Crystal & System & Theory & Surface formation energy [J/m²] \\
\hline
L12 AlZr$_{3}$ & (111) surface plane, 5.1 Å thin film & PBE & 1.7 \\